Relaxed structures from a DFT study of Cl substituting for Al at the coincidence interface of Al-terminated θ-CuAl2(001) with N-terminated WC-type TaN(0001)

They can include metastable forms and reference structures, such as a clean host or a free molecule. Learned potentials proposed many of the starting structures, and made any amorphous part.

A slab (Al69ClCu35N60Ta45), relaxed in r2SCAN with the first 48 atoms held:
210
Lattice="6.0007 6.0007 0 -12.0015 6.0007 0 0 0 35.67" pbc="T T F"
Ta 0.441 1.294 13.439
Ta 2.414 3.296 13.401
Ta -6.003 5.741 13.444
Ta -8.792 6.501 13.379
Ta -3.972 7.672 13.428
Ta -4.737 10.483 13.443
Ta -2.379 2.1 13.466
Ta -5.167 2.895 13.484
Ta -0.363 4.107 13.478
Ta -3.17 4.881 13.535
Ta 4.445 5.267 13.467
Ta 1.62 6.073 13.479
Ta -1.151 6.881 13.515
Ta -6.811 8.509 13.485
Ta -2.006 9.705 13.464
N 0.851 2.896 14.829
N -1.916 3.66 14.823
N -4.884 4.519 14.79
N -7.643 5.353 14.808
N 0.045 5.705 14.819
N -10.351 6.089 14.806
N -2.757 6.54 14.824
N -5.588 7.357 14.766
N 2.057 7.645 14.844
N -8.462 8.091 14.787
N -3.585 9.213 14.848
N -1.157 0.886 14.882
N 2.834 4.846 14.869
N -6.291 10.122 14.871
N -0.752 8.518 15.038
Al -6.489 4.3 15.822
Al -5.239 8.851 15.843
Al -0.708 2.571 15.868
Al 3.184 6.413 15.864
Al -8.789 6.513 15.942
Al -2.411 8.03 15.896
Al -5.866 11.696 15.854
Al 2.431 3.262 15.98
Cu -4.394 6.072 15.993
Al 0.871 7.958 16.275
Cu -2.256 4.601 16.615
Al 0.235 5.35 16.665
Al -6.303 6.619 17.544
Al -4.516 4.263 17.617
Cu -1.063 0.654 17.703
Cu -2.762 2.56 17.84
Cu -3.429 9.233 17.809
Cu -8.434 8.206 17.868
N -1.25 0.968 6.515
N 0.751 2.969 6.51
N -2.046 3.766 6.535
N -4.841 4.563 6.535
N 2.753 4.971 6.513
N -7.643 5.362 6.508
N -0.045 5.766 6.534
N -10.449 6.167 6.499
N -2.842 6.562 6.536
N -5.645 7.365 6.512
N 1.956 7.767 6.533
N -8.447 8.169 6.498
N -0.841 8.562 6.533
N -3.643 9.365 6.512
N -6.45 10.17 6.506
Ta 0.403 1.315 7.564
Ta -2.394 2.114 7.592
Ta -5.192 2.912 7.6
Ta 2.405 3.318 7.561
Ta -0.393 4.114 7.589
Ta -3.191 4.912 7.605
Ta 4.405 5.317 7.573
Ta -5.994 5.714 7.578
Ta 1.607 6.115 7.591
Ta -8.796 6.516 7.553
Ta -1.191 6.912 7.603
Ta -3.994 7.715 7.578
Ta -6.795 8.516 7.566
Ta -1.992 9.714 7.578
Ta -4.796 10.515 7.564
N -1.177 0.893 9.141
N 0.822 2.896 9.135
N 2.827 4.899 9.139
N -7.568 5.285 9.136
N -10.377 6.09 9.124
N -5.571 7.291 9.14
N -8.372 8.095 9.125
N -3.567 9.287 9.14
N -6.373 10.092 9.134
N -1.975 3.694 9.162
N -4.768 4.488 9.163
N 0.027 5.695 9.161
N -2.766 6.486 9.165
N 2.027 7.694 9.161
N -0.768 8.487 9.162
Ta 0.423 1.292 10.541
Ta 2.426 3.294 10.535
Ta -8.775 6.49 10.525
Ta -6.774 8.494 10.547
Ta -4.773 10.489 10.542
Ta -2.374 2.093 10.571
Ta -5.172 2.892 10.581
Ta -0.375 4.093 10.568
Ta -3.172 4.889 10.588
Ta 4.429 5.293 10.554
Ta -5.972 5.692 10.555
Ta 1.628 6.094 10.569
Ta -1.17 6.891 10.585
Ta -3.97 7.686 10.554
Ta -1.968 9.687 10.557
N -1.175 0.89 11.993
N 0.82 2.891 11.978
N -1.98 3.698 12.025
N -4.779 4.498 12.026
N 2.835 4.899 11.992
N -7.58 5.293 11.98
N 0.025 5.701 12.019
N -10.387 6.095 11.968
N -2.763 6.479 12.026
N -5.591 7.309 11.982
N 2.022 7.699 12.018
N -8.379 8.103 11.964
N -0.774 8.499 12.023
N -3.571 9.29 11.986
N -6.373 10.095 11.997
Cu -10.682 7.275 17.731
Cu 2.16 6.402 18.084
Cu -0.394 3.401 18.156
Cu -6.93 3.853 18.221
Cu -6.062 9.089 18.203
Cu -3.81 6.691 18.254
Al -8.777 5.523 18.502
Al 3.878 4.623 18.9
Al -2.337 4.75 19.212
Al -1.699 7.644 19.222
Al -5.487 11.403 19.289
Al 0.292 5.662 19.529
Al 1.726 2.974 19.566
Al -4.412 2.549 19.724
Al -1.482 1.483 19.81
Al -5.576 5.426 19.818
Al -7.299 7.452 19.899
Al -4.356 8.616 19.939
Cu -9.599 6.638 20.509
Cu -0.536 3.582 20.614
Cu 2.437 6.375 20.592
Cu -6.551 3.341 20.683
Cu -3.503 6.405 20.724
Cu -6.496 9.561 20.728
Al 0.43 1.462 21.837
Al -7.617 5.423 21.783
Al 4.509 5.522 21.846
Al -2.662 2.578 21.924
Al 1.495 4.451 21.91
Al -1.503 5.525 21.913
Al -4.502 10.502 21.929
Al -4.526 4.381 22.042
Al -5.649 7.377 22.037
Al 0.394 7.396 21.961
Al -2.583 8.486 21.964
Al -8.603 8.595 21.981
Cu -0.559 3.469 23.019
Cu -9.553 6.496 23.036
Cu -6.61 3.439 23.131
Cu -3.527 6.453 23.142
Cu 2.44 6.493 23.086
Cu -6.522 9.545 23.254
Al -1.516 1.481 24.042
Al 3.377 4.412 24.139
Al 0.431 5.416 24.125
Al 1.482 2.463 24.233
Al -8.675 4.468 24.158
Al -4.539 8.468 24.211
Al -4.611 2.525 24.329
Al -2.558 4.443 24.288
Al -5.675 5.534 24.254
Al -7.584 7.425 24.257
Al -5.497 11.668 24.317
Al -1.504 7.354 24.367
Cu -6.792 3.443 25.582
Cu -0.476 3.455 25.552
Cu -3.603 6.539 25.616
Al 2.504 6.428 25.725
Al -6.502 9.699 25.917
Cu -2.78 2.757 26.133
Cu 2.019 4.071 26.198
Al -0.881 0.912 26.459
Al -4.802 4.558 26.544
Al -7.781 5.584 26.503
Cu 0.176 5.782 26.477
Cu -5.827 7.271 26.452
Cu -8.296 8.109 26.534
Al -3.353 9.102 26.473
Cu 1.323 1.799 26.681
Cu -1.654 7.431 26.943
Al -2.119 4.961 27.135
Al -10.648 5.331 27.087
Cu 1.043 8.045 27.096
Al 0.051 3.686 28.056
Al -0.781 9.318 28.207
Al -3.822 6.764 28.268
Al 1.966 5.755 28.433
Al 4.712 5.132 28.475
Al -6.724 8.468 28.511
Al -2.382 1.91 28.569
Al 2.635 3.203 28.592
Al -6.338 5.803 28.823
Al -8.918 6.658 28.757
Al -0.501 6.489 28.883
Al 0.41 1.164 28.981
Al -4.093 3.92 29.002
Cl -3.7 7.9 30.136

A slab (Al70Cu35N60Ta45), relaxed in r2SCAN with the first 48 atoms held:
210
Lattice="6.0007 6.0007 0 -12.0015 6.0007 0 0 0 35.67" pbc="T T F"
Ta 0.441 1.294 13.439
Ta 2.414 3.296 13.401
Ta -6.003 5.741 13.444
Ta -8.792 6.501 13.379
Ta -3.972 7.672 13.428
Ta -4.737 10.483 13.443
Ta -2.379 2.1 13.466
Ta -5.167 2.895 13.484
Ta -0.363 4.107 13.478
Ta -3.17 4.881 13.535
Ta 4.445 5.267 13.467
Ta 1.62 6.073 13.479
Ta -1.151 6.881 13.515
Ta -6.811 8.509 13.485
Ta -2.006 9.705 13.464
N 0.851 2.896 14.829
N -1.916 3.66 14.823
N -4.884 4.519 14.79
N -7.643 5.353 14.808
N 0.045 5.705 14.819
N -10.351 6.089 14.806
N -2.757 6.54 14.824
N -5.588 7.357 14.766
N 2.057 7.645 14.844
N -8.462 8.091 14.787
N -3.585 9.213 14.848
N -1.157 0.886 14.882
N 2.834 4.846 14.869
N -6.291 10.122 14.871
N -0.752 8.518 15.038
Al -6.489 4.3 15.822
Al -5.239 8.851 15.843
Al -0.708 2.571 15.868
Al 3.184 6.413 15.864
Al -8.789 6.513 15.942
Al -2.411 8.03 15.896
Al -5.866 11.696 15.854
Al 2.431 3.262 15.98
Cu -4.394 6.072 15.993
Al 0.871 7.958 16.275
Cu -2.256 4.601 16.615
Al 0.235 5.35 16.665
Al -6.303 6.619 17.544
Al -4.516 4.263 17.617
Cu -1.063 0.654 17.703
Cu -2.762 2.56 17.84
Cu -3.429 9.233 17.809
Cu -8.434 8.206 17.868
N -1.25 0.968 6.515
N 0.751 2.969 6.51
N -2.046 3.766 6.535
N -4.841 4.563 6.535
N 2.753 4.971 6.513
N -7.643 5.363 6.508
N -0.045 5.766 6.534
N -10.449 6.167 6.499
N -2.842 6.563 6.536
N -5.645 7.365 6.513
N 1.955 7.767 6.533
N -8.447 8.169 6.498
N -0.841 8.562 6.533
N -3.644 9.365 6.512
N -6.45 10.17 6.506
Ta 0.403 1.316 7.564
Ta -2.394 2.114 7.592
Ta -5.192 2.912 7.6
Ta 2.405 3.318 7.561
Ta -0.393 4.114 7.589
Ta -3.191 4.912 7.605
Ta 4.405 5.317 7.573
Ta -5.994 5.714 7.578
Ta 1.607 6.115 7.591
Ta -8.796 6.516 7.553
Ta -1.191 6.912 7.603
Ta -3.994 7.715 7.579
Ta -6.795 8.516 7.566
Ta -1.992 9.714 7.578
Ta -4.796 10.516 7.564
N -1.177 0.893 9.141
N 0.822 2.896 9.135
N 2.827 4.899 9.139
N -7.568 5.285 9.136
N -10.377 6.09 9.124
N -5.571 7.291 9.14
N -8.372 8.095 9.124
N -3.567 9.287 9.14
N -6.373 10.093 9.134
N -1.975 3.694 9.162
N -4.768 4.488 9.164
N 0.027 5.695 9.161
N -2.765 6.486 9.165
N 2.027 7.694 9.161
N -0.768 8.487 9.162
Ta 0.423 1.292 10.541
Ta 2.426 3.295 10.534
Ta -8.775 6.49 10.525
Ta -6.774 8.494 10.546
Ta -4.773 10.489 10.542
Ta -2.374 2.093 10.571
Ta -5.172 2.892 10.581
Ta -0.375 4.094 10.568
Ta -3.172 4.889 10.589
Ta 4.429 5.293 10.554
Ta -5.972 5.692 10.555
Ta 1.628 6.094 10.569
Ta -1.17 6.891 10.585
Ta -3.97 7.686 10.554
Ta -1.968 9.687 10.557
N -1.175 0.89 11.993
N 0.82 2.891 11.978
N -1.981 3.698 12.025
N -4.779 4.498 12.026
N 2.835 4.899 11.992
N -7.58 5.294 11.98
N 0.025 5.701 12.018
N -10.387 6.095 11.968
N -2.764 6.479 12.026
N -5.591 7.309 11.982
N 2.022 7.699 12.018
N -8.379 8.103 11.964
N -0.774 8.499 12.023
N -3.571 9.29 11.986
N -6.373 10.095 11.997
Cu -10.681 7.279 17.719
Cu 2.171 6.397 18.097
Cu -0.374 3.379 18.169
Cu -6.933 3.874 18.209
Cu -3.782 6.676 18.227
Cu -6.081 9.108 18.191
Al -8.792 5.524 18.517
Al 3.871 4.615 18.931
Al -2.315 4.729 19.208
Al -1.673 7.64 19.177
Al -5.497 11.417 19.319
Al 0.307 5.638 19.534
Al 1.734 2.922 19.619
Al -4.368 2.529 19.735
Al -1.481 1.472 19.815
Al -5.569 5.44 19.813
Al -7.317 7.445 19.896
Al -4.391 8.569 19.91
Cu -6.519 3.331 20.643
Cu -0.522 3.557 20.642
Cu 2.447 6.33 20.615
Cu -9.59 6.595 20.567
Cu -3.475 6.394 20.676
Cu -6.499 9.544 20.733
Al -7.621 5.408 21.772
Al 0.441 1.447 21.869
Al -1.484 5.51 21.902
Al 4.521 5.509 21.851
Al -2.581 8.511 21.882
Al -4.493 10.482 21.927
Al -2.641 2.518 21.952
Al -4.493 4.333 21.997
Al 1.482 4.427 21.965
Al -5.666 7.357 22.012
Al 0.415 7.387 21.964
Al -8.605 8.539 22.012
Cu -6.596 3.472 23.08
Cu -0.548 3.466 23.057
Cu -3.546 6.427 23.061
Cu 2.427 6.448 23.142
Cu -9.552 6.472 23.103
Cu -6.546 9.489 23.25
Al -1.514 1.427 24.063
Al 3.312 4.364 24.083
Al -2.623 4.369 24.238
Al -8.656 4.46 24.209
Al -5.652 5.507 24.206
Al 0.368 5.48 24.242
Al -1.563 7.442 24.157
Al -4.528 8.429 24.193
Al -5.488 11.579 24.314
Al -4.625 2.431 24.36
Al 1.454 2.4 24.36
Al -7.661 7.377 24.426
Cu -6.724 3.415 25.543
Cu -0.523 3.432 25.496
Cu -3.477 6.441 25.532
Al -6.631 9.586 25.785
Al 2.64 6.267 25.922
Cu -2.791 2.652 26.168
Cu -5.719 7.157 26.218
Al -0.623 1.014 26.415
Cu 2.614 3.824 26.395
Al -3.164 8.871 26.406
Al -4.745 4.536 26.527
Al -7.772 5.465 26.589
Cu -1.346 7.211 26.609
Cu 0.448 5.449 26.709
Cu -10.2 7.487 26.815
Al -1.962 4.831 27.03
Cu 1.011 7.941 27.002
Al -4.692 11.06 27.042
Cu -7.789 7.917 27.262
Al 0.235 3.318 27.884
Al 4.555 4.864 28.113
Al -3.491 6.686 28.219
Al -0.695 9.279 28.195
Al -5.579 8.702 28.312
Al -2.349 1.573 28.537
Al 1.938 5.466 28.729
Al -6.125 5.994 28.707
Al 2.658 2.914 28.948
Al -3.851 3.743 28.857
Al -0.537 6.509 28.872
Al 0.346 0.877 28.984
Al -8.932 6.314 28.995
Al -3.199 9.669 29.01

A slab (Al69ClCu35N60Ta45), relaxed in r2SCAN with the first 48 atoms held:
210
Lattice="6.0007 6.0007 0 -12.0015 6.0007 0 0 0 35.67" pbc="T T F"
Ta 0.441 1.294 13.439
Ta 2.414 3.296 13.401
Ta -6.003 5.741 13.444
Ta -8.792 6.501 13.379
Ta -3.972 7.672 13.428
Ta -4.737 10.483 13.443
Ta -2.379 2.1 13.466
Ta -5.167 2.895 13.484
Ta -0.363 4.107 13.478
Ta -3.17 4.881 13.535
Ta 4.445 5.267 13.467
Ta 1.62 6.073 13.479
Ta -1.151 6.881 13.515
Ta -6.811 8.509 13.485
Ta -2.006 9.705 13.464
N 0.851 2.896 14.829
N -1.916 3.66 14.823
N -4.884 4.519 14.79
N -7.643 5.353 14.808
N 0.045 5.705 14.819
N -10.351 6.089 14.806
N -2.757 6.54 14.824
N -5.588 7.357 14.766
N 2.057 7.645 14.844
N -8.462 8.091 14.787
N -3.585 9.213 14.848
N -1.157 0.886 14.882
N 2.834 4.846 14.869
N -6.291 10.122 14.871
N -0.752 8.518 15.038
Al -6.489 4.3 15.822
Al -5.239 8.851 15.843
Al -0.708 2.571 15.868
Al 3.184 6.413 15.864
Al -8.789 6.513 15.942
Al -2.411 8.03 15.896
Al -5.866 11.696 15.854
Al 2.431 3.262 15.98
Cu -4.394 6.072 15.993
Al 0.871 7.958 16.275
Cu -2.256 4.601 16.615
Al 0.235 5.35 16.665
Al -6.303 6.619 17.544
Al -4.516 4.263 17.617
Cu -1.063 0.654 17.703
Cu -2.762 2.56 17.84
Cu -3.429 9.233 17.809
Cu -8.434 8.206 17.868
N -1.25 0.968 6.515
N 0.751 2.969 6.51
N -2.046 3.766 6.535
N -4.841 4.563 6.535
N 2.753 4.971 6.513
N -7.643 5.363 6.508
N -0.045 5.766 6.534
N -10.449 6.167 6.499
N -2.842 6.562 6.536
N -5.645 7.365 6.512
N 1.955 7.767 6.533
N -8.447 8.169 6.498
N -0.841 8.562 6.533
N -3.644 9.365 6.512
N -6.45 10.17 6.506
Ta 0.403 1.316 7.565
Ta -2.394 2.114 7.592
Ta -5.192 2.912 7.6
Ta 2.405 3.317 7.561
Ta -0.393 4.114 7.589
Ta -3.191 4.912 7.605
Ta 4.405 5.317 7.573
Ta -5.994 5.714 7.578
Ta 1.607 6.115 7.591
Ta -8.796 6.516 7.553
Ta -1.191 6.912 7.602
Ta -3.994 7.715 7.578
Ta -6.795 8.516 7.566
Ta -1.993 9.714 7.578
Ta -4.796 10.516 7.564
N -1.177 0.893 9.141
N 0.822 2.896 9.135
N 2.827 4.899 9.14
N -7.568 5.285 9.136
N -10.377 6.09 9.124
N -5.571 7.291 9.14
N -8.372 8.095 9.125
N -3.567 9.287 9.14
N -6.373 10.092 9.134
N -1.975 3.694 9.162
N -4.768 4.488 9.163
N 0.027 5.695 9.161
N -2.766 6.486 9.165
N 2.027 7.694 9.161
N -0.768 8.487 9.162
Ta 0.423 1.292 10.541
Ta 2.426 3.295 10.535
Ta -8.775 6.49 10.525
Ta -6.774 8.494 10.547
Ta -4.773 10.489 10.542
Ta -2.374 2.093 10.571
Ta -5.172 2.892 10.581
Ta -0.375 4.094 10.568
Ta -3.172 4.889 10.588
Ta 4.429 5.293 10.554
Ta -5.972 5.692 10.555
Ta 1.628 6.094 10.569
Ta -1.17 6.891 10.585
Ta -3.97 7.686 10.554
Ta -1.968 9.687 10.557
N -1.175 0.89 11.993
N 0.82 2.891 11.978
N -1.98 3.698 12.025
N -4.778 4.498 12.026
N 2.834 4.899 11.992
N -7.58 5.293 11.98
N 0.025 5.7 12.019
N -10.387 6.095 11.968
N -2.764 6.479 12.026
N -5.591 7.309 11.982
N 2.022 7.699 12.018
N -8.379 8.103 11.964
N -0.774 8.499 12.023
N -3.572 9.291 11.986
N -6.373 10.095 11.997
Cu -10.679 7.269 17.714
Cu 2.17 6.401 18.099
Cu -0.382 3.369 18.17
Cu -6.937 3.839 18.222
Cu -3.78 6.669 18.244
Cu -6.06 9.088 18.194
Al -8.79 5.52 18.514
Al 3.86 4.604 18.877
Al -2.319 4.73 19.224
Al -1.668 7.612 19.207
Al -5.492 11.423 19.307
Al 0.322 5.584 19.54
Al 1.721 2.881 19.636
Al -1.518 1.449 19.824
Al -4.365 2.503 19.758
Al -5.577 5.39 19.814
Al -7.32 7.416 19.897
Al -4.345 8.583 19.918
Cu -0.551 3.522 20.649
Cu 2.444 6.284 20.63
Cu -9.59 6.569 20.588
Cu -6.524 3.29 20.695
Cu -3.501 6.37 20.728
Cu -6.502 9.549 20.662
Al -7.615 5.375 21.77
Al 0.443 1.422 21.909
Al -1.506 5.468 21.929
Al 4.515 5.503 21.891
Al -4.501 10.497 21.913
Al -2.62 2.453 22.015
Al -4.505 4.31 22.023
Al 1.464 4.391 21.964
Al -5.622 7.292 21.968
Al 0.396 7.319 21.977
Al -2.557 8.408 21.962
Al -8.663 8.542 21.979
Cu -0.565 3.406 23.087
Cu -6.539 9.483 23.084
Cu -6.601 3.376 23.179
Cu -9.56 6.44 23.216
Cu -3.541 6.4 23.163
Cu 2.462 6.395 23.161
Al -7.49 7.481 24.129
Al -4.552 8.433 24.127
Al -2.661 10.303 24.058
Al -4.601 2.489 24.22
Al 3.42 4.311 24.248
Al -2.581 4.416 24.237
Al -5.709 5.446 24.243
Al 0.401 5.359 24.177
Al -1.517 1.442 24.308
Al -5.661 11.554 24.309
Al 1.38 2.378 24.412
Al -1.514 7.341 24.524
Cu -3.773 6.489 25.591
Cu -6.239 9.514 25.608
Cu -0.609 3.453 25.667
Cu -6.978 3.6 25.743
Al -9.262 6.2 25.834
Al 2.331 6.464 25.797
Cu -2.998 2.816 26.041
Cu 1.782 4.113 26.237
Al -6.396 6.859 26.436
Cu -8.353 8.476 26.399
Cu -0.122 5.831 26.485
Al -3.584 9.355 26.453
Cu 0.731 8.083 26.722
Al -4.923 4.543 26.843
Al 4.174 4.925 26.924
Cu -1.935 7.578 27.031
Al -2.339 4.98 27.064
Al -1.222 1.538 27.313
Cu 1.285 1.834 27.265
Al -5.237 11.361 27.398
Al -4.186 7.067 28.059
Al -0.028 3.887 28.186
Al -6.275 8.985 28.194
Al -3.477 2.578 28.52
Al -8.505 7.028 28.509
Al -0.561 8.91 28.623
Al 2.66 3.561 28.675
Al 0.961 6.408 28.716
Al -6.396 5.516 28.985
Al 3.524 6.059 29.326
Al -1.571 6.295 29.276
Al -3.8 4.901 29.641
Cl 4.635 6.186 31.129

A slab (Al70Cu35N60Ta45), relaxed in r2SCAN with the first 48 atoms held:
210
Lattice="6.0007 6.0007 0 -12.0015 6.0007 0 0 0 35.67" pbc="T T F"
Ta 0.441 1.294 13.439
Ta 2.414 3.296 13.401
Ta -6.003 5.741 13.444
Ta -8.792 6.501 13.379
Ta -3.972 7.672 13.428
Ta -4.737 10.483 13.443
Ta -2.379 2.1 13.466
Ta -5.167 2.895 13.484
Ta -0.363 4.107 13.478
Ta -3.17 4.881 13.535
Ta 4.445 5.267 13.467
Ta 1.62 6.073 13.479
Ta -1.151 6.881 13.515
Ta -6.811 8.509 13.485
Ta -2.006 9.705 13.464
N 0.851 2.896 14.829
N -1.916 3.66 14.823
N -4.884 4.519 14.79
N -7.643 5.353 14.808
N 0.045 5.705 14.819
N -10.351 6.089 14.806
N -2.757 6.54 14.824
N -5.588 7.357 14.766
N 2.057 7.645 14.844
N -8.462 8.091 14.787
N -3.585 9.213 14.848
N -1.157 0.886 14.882
N 2.834 4.846 14.869
N -6.291 10.122 14.871
N -0.752 8.518 15.038
Al -6.489 4.3 15.822
Al -5.239 8.851 15.843
Al -0.708 2.571 15.868
Al 3.184 6.413 15.864
Al -8.789 6.513 15.942
Al -2.411 8.03 15.896
Al -5.866 11.696 15.854
Al 2.431 3.262 15.98
Cu -4.394 6.072 15.993
Al 0.871 7.958 16.275
Cu -2.256 4.601 16.615
Al 0.235 5.35 16.665
Al -6.303 6.619 17.544
Al -4.516 4.263 17.617
Cu -1.063 0.654 17.703
Cu -2.762 2.56 17.84
Cu -3.429 9.233 17.809
Cu -8.434 8.206 17.868
N -1.25 0.968 6.515
N 0.751 2.969 6.51
N -2.046 3.766 6.535
N -4.841 4.563 6.535
N 2.753 4.971 6.513
N -7.643 5.362 6.508
N -0.045 5.766 6.534
N -10.449 6.167 6.499
N -2.842 6.562 6.536
N -5.645 7.365 6.512
N 1.955 7.767 6.533
N -8.447 8.169 6.498
N -0.841 8.562 6.533
N -3.644 9.365 6.512
N -6.45 10.17 6.506
Ta 0.403 1.316 7.564
Ta -2.394 2.114 7.592
Ta -5.192 2.912 7.6
Ta 2.405 3.317 7.561
Ta -0.393 4.114 7.589
Ta -3.191 4.912 7.605
Ta 4.405 5.317 7.573
Ta -5.994 5.714 7.578
Ta 1.607 6.115 7.591
Ta -8.796 6.516 7.553
Ta -1.191 6.912 7.603
Ta -3.994 7.715 7.579
Ta -6.795 8.516 7.566
Ta -1.993 9.714 7.578
Ta -4.796 10.516 7.564
N -1.177 0.893 9.141
N 0.822 2.896 9.135
N 2.827 4.899 9.14
N -7.568 5.285 9.136
N -10.377 6.09 9.124
N -5.571 7.291 9.14
N -8.372 8.095 9.125
N -3.567 9.287 9.14
N -6.373 10.092 9.134
N -1.975 3.694 9.162
N -4.768 4.488 9.163
N 0.027 5.695 9.161
N -2.766 6.486 9.165
N 2.027 7.694 9.161
N -0.768 8.487 9.162
Ta 0.423 1.292 10.541
Ta 2.426 3.295 10.535
Ta -8.775 6.49 10.525
Ta -6.774 8.494 10.547
Ta -4.773 10.489 10.542
Ta -2.374 2.093 10.571
Ta -5.172 2.892 10.581
Ta -0.375 4.094 10.568
Ta -3.172 4.889 10.588
Ta 4.429 5.293 10.554
Ta -5.972 5.692 10.555
Ta 1.628 6.094 10.569
Ta -1.17 6.891 10.585
Ta -3.97 7.686 10.554
Ta -1.968 9.687 10.557
N -1.175 0.89 11.993
N 0.82 2.891 11.978
N -1.98 3.698 12.025
N -4.778 4.498 12.026
N 2.835 4.899 11.992
N -7.58 5.293 11.98
N 0.025 5.7 12.019
N -10.387 6.095 11.968
N -2.764 6.479 12.026
N -5.591 7.309 11.982
N 2.022 7.699 12.018
N -8.379 8.103 11.964
N -0.774 8.499 12.023
N -3.572 9.291 11.986
N -6.373 10.095 11.997
Cu -10.68 7.269 17.707
Cu 2.173 6.399 18.104
Cu -0.381 3.371 18.169
Cu -6.94 3.846 18.218
Cu -3.78 6.67 18.247
Cu -6.056 9.088 18.199
Al -8.8 5.521 18.511
Al 3.861 4.604 18.89
Al -2.316 4.73 19.226
Al -1.664 7.615 19.209
Al -5.502 11.434 19.328
Al 0.325 5.591 19.549
Al 1.719 2.875 19.631
Al -1.524 1.461 19.819
Al -4.362 2.504 19.76
Al -5.571 5.39 19.814
Al -7.321 7.412 19.899
Al -4.336 8.593 19.921
Cu -0.542 3.527 20.65
Cu 2.447 6.298 20.645
Cu -9.59 6.569 20.586
Cu -6.518 3.292 20.694
Cu -3.495 6.377 20.728
Cu -6.5 9.541 20.672
Al -7.606 5.38 21.776
Al 0.428 1.423 21.893
Al -1.49 5.479 21.923
Al 4.505 5.489 21.879
Al -4.493 10.481 21.921
Al -2.612 2.455 22.024
Al -4.496 4.311 22.017
Al 1.473 4.402 21.962
Al -5.619 7.309 21.971
Al 0.411 7.326 21.991
Al -2.551 8.423 21.966
Al -8.659 8.547 21.984
Cu -0.559 3.422 23.089
Cu -3.525 6.415 23.149
Cu -6.536 9.471 23.105
Cu -6.593 3.387 23.182
Cu -9.573 6.449 23.186
Cu 2.48 6.399 23.184
Al -8.648 4.333 24.084
Al -4.588 2.491 24.234
Al -2.56 4.426 24.233
Al 0.44 5.361 24.191
Al -5.681 5.46 24.218
Al -7.497 7.475 24.154
Al -4.546 8.439 24.151
Al -5.738 11.582 24.231
Al -1.536 1.492 24.333
Al 3.461 4.333 24.301
Al 1.394 2.438 24.369
Al -1.477 7.344 24.506
Cu -3.72 6.441 25.547
Cu -6.251 9.556 25.635
Cu -0.586 3.469 25.695
Al -9.505 6.24 25.738
Cu -6.986 3.63 25.764
Al 2.363 6.485 25.889
Cu -2.997 2.857 26.058
Cu 1.804 4.129 26.24
Al -6.837 6.349 26.444
Cu -8.382 8.406 26.401
Cu -0.118 5.873 26.472
Al -3.652 9.371 26.494
Cu 0.731 8.117 26.732
Al -4.9 4.543 26.833
Al 4.176 4.898 26.992
Cu -1.969 7.592 27.002
Al -2.311 4.986 27.1
Cu 1.185 1.894 27.215
Al -1.26 1.574 27.369
Al -5.249 11.367 27.588
Al -4.258 7.004 27.92
Al -6.392 8.611 28.05
Al 0.025 3.964 28.206
Al -8.818 6.742 28.414
Al -3.511 2.692 28.539
Al -0.664 8.989 28.556
Al 2.709 3.438 28.697
Al 0.838 6.538 28.732
Al -6.419 5.582 29.04
Al 3.35 6.217 29.327
Al -1.669 6.386 29.302
Al -3.847 4.984 29.692
Al -6.889 10.51 29.717
